Calculated properties

Crystal	Symmetry	Theory	B_0 [GPa]
rhombohedral ordered Sc0.8In0.2N	R-3m, #166	MACE-MPA-0 (machine-learned potential)	183